Simulation summary

[CAM-B3LYP] MoPt₂SeS₄Te (P1) (remark: doubtful: it includes the strain energy of another functional's geometry): ΔH_mix relative to MoPt₂Se₅Te (Cm) and MoPt₂S₅Te (Cm) = 1.261 meV/atom
[r2SCAN+rVV10] MoPt2Se4STe (P1): ΔH_mix relative to MoPt₂Se₅Te (Cm) and MoPt₂S₅Te (Cm) = -0.679 meV/atom